DFT results

When SrAgPtSi2 (space group I-4m2) is calculated with LDA, the ΔHf is -0.63 eV per atom.
When ordered HgSe₀.₇₅Te₀.₂₅ (space group Amm2, #38) is calculated with LDA, the ΔHf is -0.17 eV per atom.
We ran r²SCAN+SOC on Cs2RbIr3S6 (space group Cm) (remark: doubtful: it includes the strain energy of another functional's geometry) and found that its ΔHf is -0.83 eV per atom.
When ordered Sr₀.₂₅Ba₀.₇₅S (space group R3̄m, #166) is calculated with AM05, the ΔHf is -2.07 eV per atom.
We ran PBEsol on TaMo2C3 (space group P-6m2) and found that its ΔHf is -0.23 eV per atom.
We ran r²SCAN+rVV10 on Y₄As₃S (space group Cmmm, #65) (remark: doubtful: it includes the strain energy of another functional's geometry) and found that its ΔHf is -2.01 eV per atom.
When ordered Cd₀.₄Hg₀.₂Mg₀.₄S (space group R3m, #160) is calculated with HSE06, the ΔHf is -0.99 eV per atom.
When PbCdSn₂Te₃Se (space group Pmmm, #47) is calculated with PBEsol, the ΔHf is -0.33 eV per atom.
When CoNiGe₄ (space group R3̄m, #166) is calculated with MACE-MPA-0 (machine-learned potential), the ΔHf is -0.17 eV per atom.
We ran PET-OMat-S (machine-learned potential) on LaCuTe (space group P4/nmm, #129) and found that its ΔHf is -0.76 eV per atom.
When Pb₄ZnCuO₆ (space group C2/m, #12) is calculated with SevenNet-l3i5 (machine-learned potential) (remark: doubtful: it relaxed to a cell whose proportions differ from the given one's by over 8%), the ΔHf is -0.90 eV per atom.
We ran r2SCAN on Ta3NbCo4Ge4 (space group P-43m) and found that its ΔHf is -0.49 eV per atom.
We ran r2SCAN on Ir4Mg4AlB (space group C2/m) and found that its ΔHf is -0.54 eV per atom.
When ordered La₃P₂Se₀.₅S₀.₅ (space group C2/m, #12) is calculated with HSE06, the ΔHf is -2.03 eV per atom.
We ran PBEsol on KGaSe₂ (space group I4/mcm, #140) and found that its ΔHf is -0.92 eV per atom.
As measured, CuAl2 (I4/mcm) has a formation enthalpy of -9.75 kcal/mol (298 K). When CuAl₂ (space group P2/m, #10) is calculated with HSE06 (remark: doubtful: it includes the strain energy of another functional's geometry), the ΔHf is -0.08 eV per atom.